{"formula": "Si", "case": "silicon–boron complex (Siᵢ–B_{Si}), charge 0, spin 1/2, about Cs symmetry, nucleus: Si with 1 B at 2.02 Å and 3 Si at 2.35 to 2.38 Å, 2.02 Å from the atom with the most spin", "xc": "PBEsol on HSE06 geometries", "remark": "this charge is never the stable one", "atomic spin population (Voronoi partitioning) [electrons]": 0.015}